ScTe [P63/mmc], +1.6% biaxial strain in the (0001) plane; PET-OMat-S (machine-learned potential) (remark: without LO-TO splitting); highest optical phonon frequency at Γ 207 1/cm